Formula	Symmetry	System	Functional	net spin moment [μB per atom]
Gd2SCl4	C2/c	(001) slab, film thickness 6.8 Å	r2SCAN meta-GGA	2.00
Fe2Ir	C2/m	-	BEEF-vdW	1.96